Computed values

- orthorhombic tridymite (silica) (C222₁), uniaxial strain ∥ [001]: -3%, transverse dimensions constant: HSE06 average distance from each atom to its closest neighbor 1.603 Å, minimum first-shell distance around O 1.596 Å, d_max from O to its first coordination shell 1.612 Å
- LiAg₂Al (Fm-3m), lattice fixed to that of YAg₂Al: r2SCAN average distance from each atom to its closest neighbor 2.945 Å, mean Li-site bond distance (CN = 8) 2.945 Å
- ScHgZnAl (F-43m), on the lattice of ScAgZnAl: r2SCAN average distance from each atom to its closest neighbor 2.800 Å, mean Hg-site bond distance (CN = 8) 2.800 Å
- ZrNbWPd (Immm), uniaxial strain ∥ [010]: +2%, transverse dimensions constant: r2SCAN average distance from each atom to its closest neighbor 2.805 Å, minimum first-shell distance around Pd 2.790 Å, d_max from Pd to its first coordination shell 3.411 Å
- ZrMo₂O₈ (zirconium molybdate) (C2/m), +1.12% shear deformation between [100] and [010]: r²SCAN+D3(BJ) average distance from each atom to its closest neighbor 1.785 Å, minimum first-shell distance around Mo 1.710 Å, d_max from Mo to its first coordination shell 1.793 Å
- In₃Au₄Sn (Im-3m), lattice fixed to that of Mg₃Au₄Sn: r2SCAN average distance from each atom to its closest neighbor 2.880 Å, mean In-site bond distance (CN = 8) 2.880 Å
- Ba₂ZrTiO₆ (C2/m), lattice fixed to that of Sr₂ZrTiO₆: HSE06 average distance from each atom to its closest neighbor 2.130 Å, mean Ba-site bond distance (CN = 12) 2.833 Å
- Sc₂AlHg (Fm-3m), lattice fixed to that of Sc₂AlIn: r2SCAN average distance from each atom to its closest neighbor 3.002 Å, mean Hg-site bond distance (CN = 8) 3.002 Å